DFT results

Crystal & Symmetry & System & Functional & Remark & Result \\
\hline
rhombohedral Au-Sn-Bi compound Au$_{3}$SnBi$_{3}$ (10$\bar{1}$1) surface & R$\bar{3}$, no. 148 & 13.6 Å film & HSE06 & - & density of states within about 0.2 eV of the Fermi level 0.344 states/eV per atom \\
rhombohedral palladium ruthenium fluoride (PdRuF$_{6}$) & R$\bar{3}$, no. 148 & Fe$_\text{Ru}$ defect, 1 in 4 & PBEsol & - & density of states within about 0.4 eV of the Fermi level 0.541 states/eV per atom; spin polarisation near the Fermi level -45.76 %; net spin moment of the cell 4.001 μB; largest spin moment on one atom 3.740 μB \\
BaZn2AlSn & I4mm & (100) surface, 6.9 Å film & HSE12+SOC & - & density of states within about 0.2 eV of the Fermi level 0.327 states/eV per atom \\
tetragonal K$_{2}$CdGeSe$_{4}$ & I$\bar{4}$2m, no. 121 & - & mBEEF & doubtful: it includes the strain energy of another functional's geometry & formation energy -0.91 eV per atom \\